Calculated properties

Ga3InAg3(0001) surface (space group P6_3/mmc, #194) (11.9 Å film) was studied in SG4, where its work function Φ equals 4.2 eV.

CuMg5(10-10) surface (space group P-62m, #189) (13.8 Å film) was studied in DFT (PBEsol), where its work function Φ equals 3.4 eV.

Ir3Mn(111) surface (space group Pm-3m, #221) (4.4 Å film) was studied in vdW-DF-cx, where its work function Φ equals 4.8 eV.

Within DFT (LDA), the (100) surface of In2Te (space group Cmcm) (6.5 Å film) is found to have a work function Φ of 4.4 eV.

Co2FeCr(100) surface (space group I-4m2, #119) (3.5 Å film) was studied in DFT (r2SCAN), where its work function Φ equals 4.1 eV.

Within DFT (LDA), InAuSr(010) surface (space group Pnma, #62) (9.5 Å film) is found to have a work function Φ of 3.0 eV.

Within DFT (PBEsol), TaScN2(11-20) surface (space group P6_3/mmc, #194) (4.6 Å film) is found to have a work function Φ of 3.4 eV.

Al3Ru2Mg(101) surface (space group P4/mmm, #123) (11.7 Å film) was studied in SG4, where its work function Φ equals 3.9 eV.

SnVTi(001) surface (space group I4/mmm, #139) (14.3 Å film) was studied in DFT (PBEsol), where its work function Φ equals 4.1 eV.

Cu2PdY3Mg3(10-10) surface (space group P-62m, #189) (19.2 Å film) was studied in v2-sregTM, where its work function Φ equals 3.2 eV.

Ta2Y2C3(001) surface (space group C2/m, #12) (5.4 Å film) was studied in r2SCAN+D3(BJ), where its work function Φ equals 3.9 eV.

Within PBEsol+SOC, a sheet of Hf2VS4Te2 (space group C2/m) (1 layer) is found to have a work function Φ of 5.4 eV.

Sn2Al3RhSc3(10-10) surface (space group P-62m, #189) (12.0 Å film) was studied in DFT (r2SCAN), where its work function Φ equals 3.7 eV.

Ni2PdCo(11-20) surface (space group P3m1, #156) (3.9 Å film) was studied in DFT (r2SCAN), where its work function Φ equals 4.5 eV.

Sn2InZr(110) surface (space group P4/mmm, #123) (8.2 Å film) was studied in DFT (r2SCAN), where its work function Φ equals 4.0 eV.

The (10-11) surface of BaSi2 (space group P6/mmm) (14.5 Å film) was studied in r2SCAN+SOC, where its work function Φ equals 3.1 eV.

A (101) film of Cr8Mo (about 8 Å thick ({310} on the underlying cubic axes), with W for the outermost Cr) was studied in hybrid DFT (HSE06), where its work function Φ equals 4.2 eV.

Within hybrid DFT (HSE06), a (11-20) film of PdScSi (about 11 Å thick (on the ordered crystal's own axes), with Ag for the outermost Pd) is found to have a work function Φ of 4.4 eV.

Within hybrid DFT (HSE06), the (10-11) surface of α-B (space group R-3m) (12.0 Å film) (remark: doubtful) is found to have a work function Φ of 4.7 eV. Experiment gives B (phase not stated) a work function of 4.45 eV (relatively uncertain value, thermionic emission).

Within hybrid DFT (HSE06), the (110) surface of NbNi2Sn (space group Fm-3m) (6.5 Å film) is found to have a work function Φ of 4.7 eV.

SnNbHf(001) surface (space group I4/mmm, #139) (15.2 Å film) was studied in DFT (PBEsol), where its work function Φ equals 3.8 eV.

Within DFT (PBEsol), VTi2C3(100) surface (space group I4/mmm, #139) (7.5 Å film) is found to have a work function Φ of 4.1 eV.

Au4Ta(110) surface (space group I4/mmm, #139) (6.2 Å film) was studied in r2SCAN+D3(BJ), where its work function Φ equals 4.8 eV.

A (101) film of PtSi (about 8 Å thick, with Ni for the outermost Pt) was studied in BEEF-vdW, where its work function Φ equals 4.8 eV.